| Formula | Symmetry | Method | Bulk modulus [GPa] |
|---|---|---|---|
| PdGeSb | Pbca | DFT-r2SCAN | 104 |
| Tl2PbBi | P4mm | DFT-r2SCAN | 30 |